r2SCAN-D4//ωB97X-D3(BJ) gives the MoH(CO)4⁻ + CO⁺ ion-pair channel of gas-phase MoH(CO)5 under electron impact (remark: not checked against measurements) a thermochemical threshold energy at 0 K of 12.32 eV.

CCSD(T)//ωB97X-D3(BJ) gives electron-impact ion-pair formation from gas-phase SO3 giving SO2⁺ and O⁻ (remark: not checked against measurements) a thermochemical threshold energy at 0 K of 14.34 eV.

r2SCAN-D4//ωB97X-D3(BJ) predicts that the gas-phase reaction e + BF2I → BFI + F⁺ + 2e (remark: not checked against measurements) has a thermochemical threshold energy at 0 K of 24.45 eV.

r2SCAN-D4//ωB97X-D3(BJ) gives the gas-phase ion-pair formation e⁻ + EtCp → C7H8⁺ (SMILES CCC1=CC=C[C]1) + H⁻ + e⁻ (parent molecule: ethylcyclopentadienyl radical) (remark: not checked against measurements; a ground state's spin is unsure) a thermochemical threshold energy at 0 K of 11.89 eV.

B2GP-PLYP-D3(BJ)//ωB97X-D3(BJ) gives electron-impact ion-pair formation from gas-phase GeBr3I giving GeBr3⁺ and I⁻ (remark: not checked against measurements) a thermochemical threshold energy at 0 K of 7.60 eV.

ωB97M-V//ωB97X-D3(BJ) gives the gas-phase reaction e + NbF2 → NbF + F⁺ + 2e (remark: not checked against measurements) a thermochemical threshold energy at 0 K of 24.01 eV.

CCSD(T)//ωB97X-D3(BJ) predicts that the gas-phase dissociative electron attachment e⁻ + HfMeCl2 → HfCl2⁻ + CH3 (remark: not checked against measurements) has a thermochemical threshold energy at 0 K of 1.69 eV.

ωB97M-V//ωB97X-D3(BJ) gives the gas-phase ion-pair formation e⁻ + YH(OMe)2 → YH(OMe)⁺ + OCH3⁻ + e⁻ (remark: not checked against measurements) a thermochemical threshold energy at 0 K of 9.17 eV.

PBE0-D3(BJ)//ωB97X-D3(BJ) gives the gas-phase dissociative ionization e⁻ + AlMe2Cl → AlMe2 + Cl⁺ + 2 e⁻ (remark: not checked against measurements) a thermochemical threshold energy at 0 K of 18.12 eV.

B2GP-PLYP-D3(BJ)//ωB97X-D3(BJ) predicts that the gas-phase dissociative ionization e⁻ + SiMe3(nBu) → SiMe2(nBu)⁺ + CH3 + 2 e⁻ (remark: not checked against measurements) has a thermochemical threshold energy at 0 K of 9.60 eV.

CCSD(T)//ωB97X-D3(BJ) predicts that dissociative electron attachment to gas-phase C2H4 yielding C2H3⁻ + H (parent molecule: ethylene) (remark: not checked against measurements) has a thermochemical threshold energy at 0 K of 4.03 eV.

CCSD(T)//ωB97X-D3(BJ) gives dissociative electron attachment to gas-phase SiF3(NCO) yielding F⁻ and SiF2(NCO) (remark: not checked against measurements) a thermochemical threshold energy at 0 K of 3.73 eV.

PBE0-D3(BJ)//ωB97X-D3(BJ) predicts that the gas-phase dissociative ionization e⁻ + Cu(OiPr) → Cu + OiPr⁺ (rearranged) + 2 e⁻ (remark: not checked against measurements) has a thermochemical threshold energy at 0 K of 8.06 eV.

ωB97M-V//ωB97X-D3(BJ) predicts that the gas-phase dissociative electron attachment e⁻ + BH2(NCO) → BH2⁻ + NCO (remark: not checked against measurements; a ground state's spin is unsure) has a thermochemical threshold energy at 0 K of 5.67 eV.

r2SCAN-D4//ωB97X-D3(BJ) predicts that the gas-phase dissociative electron attachment e⁻ + ScH3 → ScH2 + H⁻ (remark: not checked against measurements) has a thermochemical threshold energy at 0 K of 2.23 eV.

ωB97M-V//ωB97X-D3(BJ) predicts that the gas-phase ion-pair formation e⁻ + Ti(NEt2) → Ti⁻ + NEt2⁺ (rearranged) + e⁻ (remark: not checked against measurements; unsure, as CCSD(T) disagrees; a ground state's spin is unsure) has a thermochemical threshold energy at 0 K of 7.69 eV.

r2SCAN-D4//ωB97X-D3(BJ) predicts that the gas-phase DEA pathway of Mn(CO)4 with Mn(CO)3⁻ as the ionic fragment and CO as the neutral fragment (remark: not checked against measurements; the double hybrid and the other functionals disagree; a ground state's spin is unsure) has a thermochemical threshold energy at 0 K of 0.00 eV.

ωB97M-V//ωB97X-D3(BJ) gives the gas-phase dissociative electron attachment e⁻ + GeMe(SiH3) → Ge(SiH3)⁻ + CH3 (remark: not checked against measurements) a thermochemical threshold energy at 0 K of 1.09 eV.

ωB97M-V//ωB97X-D3(BJ) predicts that Ir⁻ formation from gaseous Ir(NO) by electron attachment with loss of neutral NO (remark: not checked against measurements; unsure, as CCSD(T) disagrees; includes a large, rough spin-orbit shift) has a thermochemical threshold energy at 0 K of 0.79 eV.

ωB97M-V//ωB97X-D3(BJ) predicts that the gas-phase dissociative electron attachment e⁻ + AlH2(nBu) → AlH(nBu)⁻ + H (remark: not checked against measurements) has a thermochemical threshold energy at 0 K of 2.67 eV.

CCSD(T)//ωB97X-D3(BJ) gives dissociative electron attachment to gas-phase SeH(NH2) yielding Se(NH2)⁻ + H (remark: not checked against measurements) a thermochemical threshold energy at 0 K of 1.43 eV.

r2SCAN-D4//ωB97X-D3(BJ) predicts that the gas-phase dissociative ionization e⁻ + ScCl3(NCMe) → ScCl2(NCMe) + Cl⁺ + 2 e⁻ (NCMe: acetonitrile) (remark: not checked against measurements) has a thermochemical threshold energy at 0 K of 17.86 eV.

CCSD(T)//ωB97X-D3(BJ) predicts that electron ionization of gaseous Mo(CO)(NH3) with neutral loss of Mo(NH3) to leave CO⁺ and 2 free electrons (remark: not checked against measurements; a ground state's spin is unsure) has a thermochemical threshold energy at 0 K of 15.26 eV.

PBE0-D3(BJ)//ωB97X-D3(BJ) gives the fragmentation of gaseous IrF2(OH) into IrF2 and OH⁻ upon electron capture (remark: not checked against measurements) a thermochemical threshold energy at 0 K of 1.01 eV.